First-principles data

[HSE03] InSb₂Se, sheet (remark: doubtful): work function = 5.47 eV
[r2SCAN+rVV10] CNbSe₂Ta, sheet (remark: doubtful): work function = 5.19 eV
[r2SCAN+D3(BJ)] AsSe₃Sn, sheet: work function = 5.14 eV
[HSEsol] TaSe2, sheet: work function = 4.77 eV
[HSE06+D3(BJ)] Ni₂SnTe₂, sheet: work function = 5.23 eV